First-principles data

Calculations on a defect pair of a Hf-for-Al substitution and the Al vacancy in wurtzite AlN (charge -1, spin 1/2, about C1 symmetry, nucleus: Al with 4 N at 1.87 to 1.89 Å, 1.89 Å from the atom with the most spin) with DFT-HSE06 yield a Voronoi spin population of the atom of 0.003 electrons, a local s-channel spin population (PAW-sphere projection) of -0.003 electrons, a site-projected net spin of p character (PAW sphere) of -0.005 electrons and a d-projected spin magnetization within the atom's PAW sphere of 0.005 electrons.
With HSE06-D3(BJ)//r2SCAN+rVV10, we obtain for the reaction NH* → N* + H* (decomposition of an adsorbed fragment; the group's H moves to a surface Ge atom that is two bonds from its site) bridging the two atoms of one dimer (Si and Si) on otherwise clean Si0.5Ge0.5(001)-2×1, strained to the lattice of Si (−2.0%) (2.36 nm² cell) (remark: r2SCAN+rVV10 missed its lab check on barriers; one random arrangement of the alloy) an energy barrier of 2.25 eV and a ΔE‡_rev of 1.92 eV.